{"compound": "SbTe", "space_group": "P63/mmc", "system": "started as NiAs type", "method": "DFT-r2SCAN", "remark": "doubtful: it includes the strain energy of another functional's geometry", "energy of formation [eV per atom]": 0.14}
{"compound": "Rb2WCl6", "space_group": "Fm-3m", "method": "PW91", "energy of formation [eV per atom]": -1.41, "experimental value": "formation enthalpy -1429 kJ/mol (single crystal, 298 K)"}
{"compound": "ordered Ge0.5Si0.5O2", "space_group": "P21", "method": "DFT-PBEsol", "energy of formation [eV per atom]": -2.25}
{"compound": "HfSSe", "space_group": "R3m", "method": "rev-vdW-DF2", "energy of formation [eV per atom]": -1.41}
{"compound": "Fe7Co6Ni", "space_group": "P2/m", "method": "DFT-PBE", "energy of formation [eV per atom]": -0.04}
{"compound": "Ge2SnSiO8", "space_group": "Pmmm", "method": "DFT-r2SCAN", "energy of formation [eV per atom]": -2.00}
{"compound": "Cs4As3Cl3", "space_group": "Cm", "method": "DFT (LDA)", "energy of formation [eV per atom]": -1.29}
{"compound": "Sn2CSi", "space_group": "Pmm2", "method": "DFT-PBEsol", "remark": "doubtful: it includes the strain energy of another functional's geometry", "energy of formation [eV per atom]": 0.46}
{"compound": "Rb2V4O7", "space_group": "P-31m", "method": "PBE+U", "energy of formation [eV per atom]": -2.29}
{"compound": "ordered AlP0.5As0.5", "space_group": "Cm", "method": "DFT-PBEsol", "energy of formation [eV per atom]": -0.50}
{"compound": "Cs2K3NaO2Te", "space_group": "P-4m2", "method": "MS2", "remark": "doubtful: it includes the strain energy of another functional's geometry", "energy of formation [eV per atom]": -0.99}
{"compound": "Ti3VSi4", "space_group": "Pmmm", "method": "DFT-PBEsol", "energy of formation [eV per atom]": -0.55}